## Ba$_3$La$_2$Y$_2$O$_9$ [R3]
HSE06 results
energy of mixing from Ba3Y4O9 and Ba3La4O9 in the R3 structure: -5.909 meV/atom